First-principles data

When cleavage through a sheet of Os on Al sites in the (111) plane of Al (space group Fm-3m) (3.63 Os per nm² or 1 per 4 primitive cells of the plane, neutral cell, cut between atomic planes 2.30 Å apart, with Os on the relaxed surface after cleaving) is calculated with r2SCAN, the Bader charge of Os is -3.36 e, the shortest Os-Al distance is 2.545 Å and the height of Os above the outermost host atom is -0.31 Å.